At the harmonic transition-state theory on r2SCAN+rVV10//rev-vdW-DF2 level, the reaction MoOCl4* + Si* → MoOCl3* + SiCl* on Si-terminated tetragonal MoSi2(112) precovered with 16.9 Si per nm² (1.24 nm² cell) (remark: the same calculation in rev-vdW-DF2 missed its lab check on clean surfaces' barriers; the surface itself rearranges; the layer rearranges into a lower form than its reference; the layer has a lower arrangement that the search missed; the barrier may be too high, as the path starts above the reactants' lowest state; the barrier may be too low, as DFT didn't follow the whole path; DFT didn't follow the whole path; may be too fast, as any rise to the separated fragments isn't counted) shows a log10(k_f/s⁻¹) at 200 °C, per site at unit coverages of -2.4, a log10(k_f/s⁻¹) at 300 °C, per site at unit coverages of 0.5 and a log10(k_f/s⁻¹) at 400 °C, per site at unit coverages of 2.5. At the r2SCAN level, a Si dangling bond bonded to two Si atoms and one Ge atom near the interface of a HfO2/SiO2 gate stack on strained Si0.5Ge0.5(001), Si0.5Ge0.5 at the in-plane lattice constant of Si (0.5 Å into the Si0.5Ge0.5 from interface 1, the upper (001) face of Si0.5Ge0.5 against SiO2, total charge +1, reaction: Si-H → bare Si + H in a nearby bond) (remark: one path at one site in one model; the products have a lower arrangement; a carrier stays in the bands, so the reacting atoms have another charge; only H's modes are counted; the same calculation in HSE06 missed its lab check) shows a change in forward barrier height due to zero-point energy, for hydrogen of -0.062 eV, a forward-barrier shift from zero-point motion with deuterium of -0.044 eV, a ZPE(transition state) − ZPE(final state) for hydrogen of -0.072 eV, a ΔE_ZPE,rev (D) of -0.051 eV, a ΔE_ZPE (reaction, H) of 0.010 eV and a ZPE correction to the reaction energy (D) of 0.007 eV. At the rev-vdW-DF2 level, TMSDMA on bare TiC(100) (molecular adsorption, coverage 0.82 nm⁻²) shows a minimum N-Ti distance between adsorbate N and surface Ti of 2.59 Å. According to ωB97M-V//r2SCAN+rVV10, the reaction O-SiMe3* + Zr(NMe2)4 → O-Zr(NMe2)3* + SiMe3(NMe2) (inhibitor's displacement; following O-H* + SiMe3(NMe2) → O-SiMe3* + HNMe2; the grafted Si is bonded to one O of the surface) on hydroxylated α-cristobalite SiO2(101) with 4.9 single silanols per nm² (slab model with a 1.63 nm² lateral cell) (remark: not checked against measurements) has a binding energy before reaction (negative if bound) of -1.03 eV and an energy of the separated products relative to the separated reactants, at the best site found of -0.91 eV. At the RPBE on rescaled r2SCAN geometries level, (111) cleavage through a layer of substitutional Cd on Rh sites in cubic Rh (Fm-3m) (1 Cd per 4 primitive in-plane unit cells (planar density 4.0 × 10¹⁴ cm⁻²), electrically neutral cell, fracture plane between layers initially 2.19 Å apart) (remark: the same calculation in r2SCAN missed its lab check; may be of another magnetic state) shows a segregation energy per Cd atom from the bulk to the relaxed fracture surface (negative for an embrittler) of -1.17 eV and a change in relaxed work of separation ΔW_sep/W_sep,0 relative to the pure crystal of -20.0 %. At the PBEsol + Landauer transport level, S interstitial at the asymmetric Σ75 (3 -4 0)/(2 -11 10) grain boundary in bcc Mo (52.2°) (ML-potential energy ranking 67 of 93 (1 = lowest energy), solute loading 0.67 atoms per nm²) (remark: the same calculation in r2SCAN missed its lab check on pure metals' clean boundaries) shows an added area-specific resistance vs. the undoped boundary of 0.044 fΩ m², a resistance-area product of 0.950 fΩ m², an average electron reflection coefficient, incident from the (3 -4 0) grain of 53.9 %, an average electron reflection coefficient, incident from the (2 -11 10) grain of 53.3 % and a Landauer conductance per unit area of 0.5641 ×10¹⁵ S/m². According to HSE06 ΔSCF on r2SCAN+rVV10 geometries, a Cl atom (in Cl3Ti; bonded to Ti) of the adsorbed product of the step TiCl4 → TiCl3* + Cl* on clean (10-10) surface of AlN (at a coverage of 1.08/nm²) (remark: not checked against measurements; the product may have lower forms) has a Cl 2p3/2 core-electron binding energy shift (ΔCEBE) relative to Cl bound to Ti in an isolated TiCl4 molecule of -3.12 eV. At the r2SCAN on r2SCAN+rVV10 geometries level, a surface Ge atom (bonded to H and 3 Ge; 0.4 Å below the adsorbate-free surface's top heavy atom) beside the adsorbed product of the step NH3 → NH2* + H* (NH3 dissociates at a bond to H) on bare Ge(100), with buckled dimers (p(2×2)) (coverage 0.78 per nm²) (remark: the product may have lower forms) shows a ground-state q_Bader(Ge) of 0.29 e and a Bader atomic charge q(Ge) in the core-hole final state, hole charge counted of 0.00 e. According to optB86b-vdW on r2SCAN geometries, Bi_Mo in cubic Mo3Si (Pm-3n) (remark: not checked against measurements) has a heat of solution of bismuth (references: bulk Bi and bulk Mo) of 4.96 eV. At the HSE06 on r2SCAN geometries level, an In atom (bonded to 6 O; 3.92 Å from the defect) at an O vacancy (charge +2; the missing O was bonded to 4 In; nearest metals In at 2.5 Å, In at 2.6 Å, In at 2.7 Å, In at 2.8 Å and Ga at 2.9 Å) in amorphous InGaO_x (In/Ga = 3/1) (remark: such values missed their lab check, which had only other elements; a learned potential made the glass) shows a C_Q(¹¹⁵In) of 167 MHz. At the r2SCAN on r2SCAN+rVV10 geometries level, a surface In atom (bonded to 5 O, and to O of the adsorbate; 1.3 Å below the adsorbate-free surface's top heavy atom) beside reacted acetylacetone (enol) (split into C5H7O2 (on In) and H (on O)) on hydroxylated (111) surface of bixbyite-type In2O3 with a bridging OH coverage of 3.4 nm⁻² (at a coverage of 0.56/nm²) (remark: other products may be lower) shows a ground-state q_Bader(In) of 1.94 e and a Bader atomic charge q(In) in the core-hole final state, hole charge counted of 2.38 e. According to rev-vdW-DF2//r2SCAN+rVV10, a neutral Al atom on Si's site in clean Si(001)-(2×1) under −1.5% biaxial strain (slab model with a 2.29 nm² lateral cell) (remark: r2SCAN+rVV10 missed its lab check; may include the trapping of the dopant's carrier) has an E_seg, 9th → 1st (outermost) layer (negative if favorable) of -1.00 eV, a third-layer segregation energy between the dimer rows, referenced to the ninth layer, negative if favourable of -0.29 eV, a fourth-layer segregation energy between the dimer rows, referenced to the ninth layer, negative if favourable of -0.19 eV and an E_seg(9→6), negative = favourable of -0.03 eV. At the harmonic transition-state theory on optB88-vdW//rev-vdW-DF2 level, the elementary step Ir(CH2CHCH2)(CO)3* → Ir(CO)3* + CH2CHCH2* over Ir(211) in the presence of 7.7 preadsorbed NH species per nm² (slab area 1.82 × 10⁻¹⁴ cm² per cell) (remark: the same calculation in rev-vdW-DF2 missed its lab check on clean surfaces' barriers; an adsorbed state may be short-lived; it may split as it lands; the barrier may be far too high, as the path may not begin at the reactant's lowest pose; may be too fast, as any rise to the separated fragments isn't counted) shows a log10 of the rate constant of the forward reaction in s⁻¹ at 200 °C of 0.4, a log10 of the rate constant of the forward reaction in s⁻¹ at 300 °C of 2.5 and a log10 of the rate constant of the forward reaction in s⁻¹ at 400 °C of 4.0. At the LDA level, SrZrO3 (perovskite) with 2 K_Sr and 1 O-site vacancy per 8 f.u. (most stable configuration found, fully relaxed, Pm symmetry, pseudocubic a ≤ b ≤ c, clamped single-domain values at 0 K) (remark: the same calculation in r2SCAN+rVV10 missed its lab check; the cell is polar, so this may be a frozen ferroelectric's response) shows an isotropic average of the static dielectric tensor of 31.1, an a-axis static dielectric constant of 32.3, a static ε_r along b of 30.8 and a static ε_r along c of 30.2. According to r2SCAN, a Zn atom (bonded to 4 O; 2.95 Å from the defect) at an O vacancy holding two H (charge +2; as one H on metal and a hydroxyl; the missing O was bonded to 3 In and 1 Zn; nearest metals In at 2.1 Å, In at 2.1 Å, Zn at 2.5 Å, In at 2.6 Å and Zn at 3.2 Å) in In-Ga-Zn oxide (amorphous, 2:1:3 metal atomic ratio) (remark: not checked against measurements; a learned potential made the glass; without the cell's charged background, about 0.2 eV higher per unit of positive charge; with the core hole its sign may differ) has a Zn 1s BE shift (initial state only) vs. mean Zn BE of the defect-free film of 0.27 eV and a Zn 1s binding energy shift in the initial-state approximation, relative to the same atom without the defect of 0.20 eV. According to HSE06, the Au_Si-Fe_i complex in diamond cubic Si (Fd-3m) (charge 0, spin 3/2, about Cs symmetry, nucleus: Si with 4 Si at 2.34 to 2.35 Å, 4.74 Å from the atom with the most spin, mean of 2 alike) (remark: the isotropic part lacks core polarization) has a weakest principal silicon-29 hyperfine coupling of -4.67 MHz, a median-magnitude eigenvalue of A(²⁹Si) of -4.84 MHz and a largest-magnitude principal value of the ²⁹Si hyperfine tensor of -8.00 MHz.